According to HISS, a substitutional Pd impurity in C in Fd-3m, no. 227 (overall spin moment 2 μB when the defect charge is 0, 3 μB when it is -1) (remark: the spin is unsure; such values missed their lab check) has a photoluminescence linewidth at 0 K for recombination of a conduction-band electron with the defect in charge state 0 of 0.21 eV and a 0 K emission peak width (FWHM) for capture of a VBM hole by the -1 charge state of 0.23 eV.
According to rev-vdW-DF2//r²SCAN+rVV10, the etch step (*Si)2(*SiH)SiI + I2(g) → (*Si)(*SiH)SiI2 + *SiI (I2 breaking the Si-Si back bond) on Si(100)-(2×1):H with one H per dimer atom (lateral cell size: 1.18 nm²) (remark: r2SCAN+rVV10 missed its lab check on barriers; a lower path may exist) has an activation barrier relative to the adsorbed reactants of 1.46 eV, an E(TS) − E(separated reactants) of 0.99 eV, a reverse activation energy of 0.64 eV and an Ea,overall (largest value of later-state energy minus earlier-state energy) of 1.46 eV.